ZnS (F-43m), interstitial Ag at the S core of the 30° Shockley partial, Burgers vector 1/6⟨112⟩, line along ⟨110⟩, glide plane (111), core structure: glide set, unreconstructed, one defect per 15.2 Å of line by r²SCAN => shortest interatomic distance to Ag at the core in charge state +1 2.34 angstrom, Loewdin partial charge of the silver atom at the dislocation core, for overall defect charge +1 0.43 e, core-centre distance of the minimum-energy site, charge +1 0.4 angstrom, excess Voronoi volume, in the undecorated dislocation core, of the lowest-energy site for defect charge +1 3.0 %